First-principles data

compound	symmetry	system	theory	remark	result
hydrogenated amorphous silicon carbonitride (a-SiCN:H, 39 at.% H, Si36N22C28H54 cell)	-	reaction Si-N + NH3 → Si-NH2 + H-N of one molecule with one Si-N bond, at one 1.79 Å bond selected for low product energy, attacked Si coordinated by 4 N, leaving N by 3 Si, Si–N–Si angles of 112° and 127° to the breaking bond	r²SCAN on r²SCAN+rVV10 geometries	not checked against measurements; the glass is a bond-switching model	reactant complex energy with respect to the isolated molecule and the empty glass -0.21 eV
hydroxylated α-Al2O3(0001) slab carrying 15.3 bridging OH groups per square nanometer of surface	-	surface Al atom (bonded to 5 O, and to O of the adsorbate; 0.9 Å below the adsorbate-free surface's top heavy atom) beside the adsorbed product of the step OH* + MeSO3H → O3SMe* + H2O, surface concentration Γ = 0.73 nm⁻²	r²SCAN+rVV10	the product may have lower forms	d_min(Al–O) 1.80 Å; length of the longest aluminum–oxygen bond 1.92 Å; substrate–adsorbate bond distance d(Al–O) 1.94 Å
am-InGaZnO4	-	O atom (bonded to 1 In, 2 Ga and 1 Zn; 3.37 Å from the defect) at interstitial H (charge -1; as a hydroxyl; nearest metals Zn at 2.4 Å, In at 2.6 Å, In at 2.6 Å, Zn at 2.8 Å and In at 3.2 Å)	r²SCAN	such values missed their lab check; a learned potential made the glass; it may ionize in a larger cell; metals trap two of the electrons, and in HSE06 such forms are almost never as stable as charge +1; includes a lasting rearrangement of the glass	¹⁷O C_Q 3.73 MHz; η (EFG) 0.58
amorphous In-Ga-Zn oxide (In:Ga:Zn = 3:1:2)	-	O atom (neighbours Ga at 1.87 Å (which has 4 O), In at 2.17 Å (5 O), In at 2.17 Å (5 O); 2.91 Å from the defect) at an O vacancy (charge +2; the missing O was bonded to 1 In, 1 Ga and 2 Zn; nearest metals Zn at 2.3 Å, In at 2.7 Å, Zn at 2.7 Å, Ga at 2.9 Å and Ga at 3.3 Å)	r²SCAN	such values missed their lab check; a learned potential made the glass	¹⁷O C_Q 3.81 MHz; η (EFG) 0.37
unimolecular decomposition of MoCl3I(g) to MoCl3(g) and I(g)	-	-	PBE0-D3(BJ)//ωB97X-D3(BJ)	not checked against measurements	bond cleavage energy at 0 K 2.20 eV
NH3 on α-cristobalite SiO2 (101) with 4.9 Cl per square nanometre	-	molecular adsorbate, areal density 0.61 nm⁻²	rev-vdW-DF2//r²SCAN+rVV10	not checked against measurements	adsorbate binding energy Eb (more negative = stronger binding) -0.23 eV
an O vacancy with added F near the interface of amorphous HfO2 on amorphous InGa3Zn2O8	-	5.8 Å into the amorphous HfO2 from interface 1	HISS	one site in one model; a lower structure may be missing; not checked against measurements	energy change on passivation, atoms exchanged with F2 molecules, Fermi level at midgap of amorphous InGa3Zn2O8 (negative if exothermic) -3.12 eV; reaction energy for passivating the defect with HF and liberating 1/2 H2, Fermi level at the middle of the amorphous InGa3Zn2O8 band gap (exothermic negative) -0.08 eV
gas-phase dissociative ionization e⁻ + SiCl2(NEt2) → SiCl2⁺ + NEt2 + 2 e⁻	-	-	B2GP-PLYP-D3(BJ)//ωB97X-D3(BJ)	not checked against measurements	thermochemical threshold Eth(0 K) 11.83 eV
gas-phase negative ion formation via e⁻ + SnF3Br → SnF3 + Br⁻	-	-	ωB97M-V//ωB97X-D3(BJ)	not checked against measurements	thermochemical threshold Eth(0 K) -0.27 eV
W	Im-3m	free-standing 0.22 nm thick (110) film, 1 atomic layer	PBEsol on rescaled r²SCAN geometries	-	Fermi-level DOS per atom 1.78 states/(eV atom)
Ru occupying Al sites at the (211) twin boundary of θ-CuAl2	-	solute coverage of one atom per 0.74 nm²	PBEsol	not checked against measurements	E_seg at the most stable segregation site, relative to a substitutional site in bulk CuAl2 (negative if bound) -1.03 eV
monoclinic ZrO2	P21/c	interstitial W	HSE06	a lower state may be missing; spin-orbit coupling matters here, and is left out; less sure for a partly filled d or f shell; the host's gap may be too narrow; this method missed its lab check	(3+/2+) triple donor level above the valence band 3.21 eV; (3+/2+) triple donor level below the conduction band 2.05 eV; (2+/+) double donor level above the valence band 3.80 eV; (2+/+) double donor level below the conduction band 1.46 eV; (+/0) donor level above the valence band 4.28 eV; (+/0) donor level below the conduction band 0.98 eV